Computed values

zinc-blende SiC, Ni_Si defect, 3C polytype, charge state 0, S = 1, approximately Cs symmetry | HSE06 | integrated spin density summed over all C sites: 0.55 electrons | integrated spin density summed over all Ni sites: 1.33 electrons | integrated spin density summed over all Si sites: 0.12 electrons
C in Fd-3m, nearest-neighbor Mg_C–Vac_C pair, charge state -1, total spin 3/2, point group close to C2h | r2SCAN on HSE06 geometries (remark: the ground state is unsure) | integrated spin density summed over all C sites: 2.89 electrons | integrated spin density summed over all Mg sites: 0.11 electrons